ZrSiO4(100) surface in #119, 5.6 Å film by HSE06@PBE => calculated band gap 5.04 eV [lab value: bulk ZrSiO4 (phase not stated): band gap = 6.5 eV]
Sc2Ge2Se5 in #164 by rVV10 => modulus of rigidity (Hill average) 22.67 GPa, E_VRH 57.73 GPa, single-crystal elastic constant C11 94.02 GPa, single-crystal elastic constant C12 27.26 GPa, single-crystal elastic constant C13 22.01 GPa, single-crystal elastic constant C33 60.63 GPa
WNbSeSTe2 in #156 by optB88-vdW (remark: doubtful: the average over energy may be far from the value at the Fermi level itself, and can even change the other way) => density of electronic states g(E) within roughly 0.4 eV on either side of the Fermi level 0.456 states/eV per atom
VFeB2 in #38 by PBE => calculated band gap 0.00 eV
HfTi2SnO8 in Imm2 by PBE => hole conductivity effective mass (directional harmonic mean) 2.133 mₑ, enthalpy of mixing ΔH_mix from the Immm end members HfTi3O8 and HfSn3O8 16.93 meV atom⁻¹
TaSe2 in P63/mmc, sheet, 3 layers by PBE+D3(BJ) => mean nearest-neighbour distance 2.596 Å, vertical distance between the top and bottom atoms 16.09 Å, average spacing between adjacent layers 6.359 Å
HfVO4(110) surface in #109, 7.1 Å film by PBE => conduction band minimum below the vacuum level 4.68 eV
Ge2Si3 in #8, B dopant on a Si site (next to 1 Ge and 3 Si), 1 in 18 by GFN1-xTB (tight binding) => calculated widest band gap in the vicinity of the Fermi level 0.333 eV, calculated electronic gap between occupied and empty levels 0.000 eV
Sc4GaAl3N8 in #6 by PBEsol => cell parameter a 6.066 Å, lattice parameter b 3.052 Å, c 9.144 Å
Ti2ZnSn(110) surface in #47, 4.7 Å film by PBEsol => surface energy 1.40 J/m2
Pd8SnPb3Ge4 in #8 by LDA => average distance from Sn to its 8 nearest neighbors 2.849 Å, average distance from Pb to its 8 nearest neighbors 2.907 Å
MoCrO5S in #6, sheet, 1 layer by PBE+D3(BJ) (remark: doubtful) => calculated band gap 1.41 eV
Ge3Si3N8 in #6, O dopant on a N site (site 7 of 8), 1 in 16 by PBE => calculated widest band gap in the vicinity of the Fermi level 2.564 eV, calculated electronic gap between occupied and empty levels 0.000 eV
GeSiO4 in #9, neutral antisite Si on the Ge sublattice (site 1 of 2), 24-atom cell by HSE06@PBE => calculated widest band gap in the vicinity of the Fermi level 6.140 eV, calculated electronic gap between occupied and empty levels 6.140 eV
SnGeSTe(11-20) surface in #160, 4.1 Å film by PBE => conduction band minimum below the vacuum level 3.75 eV
CdHgZn2S4 in #6 by LDA => hole conductivity effective mass (directional harmonic mean) 0.228 mₑ
HfGeO4 in Cmmm by r²SCAN => ΔEf -2.71 eV per atom
InGa3N4 in #38, neutral H interstitial defect, under -0.5% of biaxial strain in the (010) plane ({110} on the underlying cubic axes), 32-atom cell, from the pure elements by MACE-MPA-0 (machine-learned potential) => E_form 0.77 eV
rock-salt HfC in Fm-3m, (001) surface, 7.0 Å film by PBEsol => density of electronic states g(E) within roughly 0.2 eV on either side of the Fermi level 0.172 states/eV per atom
RuCo2(100) surface in #12, 9.0 Å film by r²SCAN => net magnetization 1.34 μ_B/atom
2H-ZnS(10-10) surface, 9.8 Å film by HSE06@PBE => ionization energy 6.78 eV [lab value: ZnS (phase not stated): ionisation energy = 7.5 eV (photothreshold)]
SnGeSi14 in #38 by PBEsol => enthalpy of mixing ΔH_mix from the Pmm2 end members GeSi7 and SnSi7 2.818 meV atom⁻¹
orthorhombic NiGe in Pnma, (100) surface, 13.5 Å film by LDA => workfunction 4.88 eV
Pd3PtSiGe3 in Imm2 by PET-OMAD-S (machine-learned potential) => isotropic aggregate VS 1.896 km/s, ΘD (elastic) 257.8 K
Ta2AsP in #44 by LDA => ΔEf -0.83 eV per atom
Sr4MgZnN4(100) surface in #65, 10.8 Å film by PET-MAD-S 1.6+D3(BJ) (machine-learned potential) => surface energy 0.68 J/m2
NiCu in #187 by r²SCAN => density of electronic states g(E) within roughly 0.4 eV on either side of the Fermi level 0.990 states/eV per atom, spin polarisation near the Fermi level -38.33 %
GaAl5N6 in #157 by PBEsol => static dielectric constant 8.9
cubic AlF3, neutral F vacancy defect, 32-atom cell by LDA => net spin magnetisation per cell 1 μ_B, maximum local spin moment 0.296 μ_B
LaTe3, neutral Te vacancy defect (4-fold site) in a sheet, 32-atom cell by PBEsol => workfunction 5.43 eV
PtSeTe(11-20) surface in #156, 3.9 Å film by PBEsol => mean nearest-neighbour distance 2.503 Å, film thickness (nucleus to nucleus) 2.691 Å, separation of the closest pair of atoms 2.502 Å
Y2Ge2Te5 in #164, Al dopant on a Ge site, 1 in 8 by r²SCAN (remark: doubtful: the moment doesn't fit the electron count, so bands are partly filled on this k-mesh) => net spin magnetisation per cell 0.774 μ_B, maximum local spin moment 0.197 μ_B